{"compound": "monoclinic hafnium oxide", "space_group": "P21/c, monoclinic", "system": "fluorine incorporated on the oxygen sublattice adjacent to zirconium incorporated on the hafnium sublattice, charge 0, spin 1/2, on the O site with 3 Hf at a mean 2.08 Å, about C1 symmetry, nucleus: Hf with 7 O at 2.05 to 2.25 Å, 3.36 Å from the atom with the most spin", "method": "PBEsol on HSE06 geometries", "remark": "hardly checked against measurements for such a metal; the isotropic part lacks core polarization", "¹⁷⁷Hf Fermi contact hyperfine interaction [MHz]": 18.9, "dipolar ¹⁷⁷Hf hyperfine coupling constant T (A∥ = a_iso + 2T) [MHz]": -0.69}
{"compound": "ordered Hf0.5Zr0.5O2", "space_group": "Pc, monoclinic", "system": "cobalt incorporated on the hafnium sublattice, polar orthorhombic phase, Hf and Zr in alternate (001) planes, charge -1, spin 2, about C1 symmetry, nucleus: Hf with 7 O at 2.02 to 2.31 Å, 3.7 Å from the atom with the most spin", "method": "DD-PBE0 on HSE06 geometries", "remark": "hardly checked against measurements for such a metal; the isotropic part lacks core polarization", "¹⁷⁷Hf Fermi contact hyperfine interaction [MHz]": 2.25, "dipolar ¹⁷⁷Hf hyperfine coupling constant T (A∥ = a_iso + 2T) [MHz]": 0.43}
{"compound": "hafnon (hafnium silicate)", "system": "fluorine incorporated on the oxygen sublattice adjacent to fluorine incorporated on the oxygen sublattice, charge +1, spin 1/2, about C2 symmetry, nucleus: Hf with 8 O at 2.11 to 2.27 Å, 3.66 Å from the atom with the most spin, mean of 2 alike", "method": "PBEsol on HSE06 geometries", "remark": "this charge is never the stable one; the isotropic part lacks core polarization", "¹⁷⁷Hf Fermi contact hyperfine interaction [MHz]": 9.08, "dipolar ¹⁷⁷Hf hyperfine coupling constant T (A∥ = a_iso + 2T) [MHz]": 0.64}